Task: estimate the r²SCAN shifted to the HSE06 gap result for Rb2HfMoN4 [I-4].
Answer: refractive index at 589 nm (across c) 2.52 and refractive index at 589 nm (along c) 2.51

Task: estimate the DFT-HSE06 result for RbNiSnS3 [P21/m].
Answer: theoretical band gap 0.00 eV

Task: estimate the DFT-r2SCAN result for BaCa2Zn6 [P6/mmm].
Answer: wavelength (dip in reflectance) 390 nm and reflectance (dip in reflectance) 31 %

Q: What does r²SCAN+rVV10 give for Sr2LaTe3 [P-3m1]?
A: The volume is 35.6 Å³ per atom.